Computed values

[revPBE] Ba₂SnTiO₆ [Amm2, #38]: volume per atom = 14.6 Å³ per atom
[DFT-LDA] GeSnO₄ [Cmmm, #65]: volume per atom = 10.4 Å³ per atom
[GGA-PBE] MnPO4 [Cmcm], -2% biaxial strain in the (001) plane: volume per atom = 10.9 Å³ per atom
[DFT-LDA] LaLuO₃ [P3m1, #156], (0001) biaxial strain, ε = -2.4%: volume per atom = 13.6 Å³ per atom
[GGA-PBEsol] Sn₂S₃Se [Imm2, #44], (001) biaxial strain, ε = -0.75%: volume per atom = 23.7 Å³ per atom
[GGA-PBE] Sn₃Ge₄Te₇ [C2/m, #12], (010) biaxial strain, ε = -3%: volume per atom = 28.3 Å³ per atom
[PBEsol+U] Bi₂TiAlO₆ [P4/mmm, #123]: volume per atom = 11.5 Å³ per atom
[MACE-MPA-0 (machine-learned potential)] GeTiO4 [Pmn21]: volume per atom = 10.2 Å³ per atom
[GGA-PBE] ErFeSn₄ [Pmma, #51]: volume per atom = 24.0 Å³ per atom
[rev-vdW-DF2] AlBNAs [R3m, #160]: volume per atom = 12.8 Å³ per atom
[GGA-PBE] rock-salt HfC, (110) biaxial strain, ε = +1%: volume per atom = 12.8 Å³ per atom
[vdW-DF-cx] Al3As2Sb [P3m1]: volume per atom = 25.6 Å³ per atom